formula & symmetry & case & functional & result \\
\hline
tetragonal intermetallic TiFePt3Ni3 & P-4m2 & cell parameters taken from CoFePt3Ni3 & GGA-PBE & mean distance to the nearest neighbour 2.589 Å; mean distance from the Ti site to its 12 nearest neighbours 2.684 Å \\
monoclinic Bi4Sb2Te9 & C2/m & biaxially strained by +4.5% in the (001) plane, cell otherwise fixed & PBE+D3(BJ) & mean distance to the nearest neighbour 3.117 Å; shortest distance from Bi to its first shell of neighbours 3.114 Å; longest distance from Bi to its first shell of neighbours 3.301 Å \\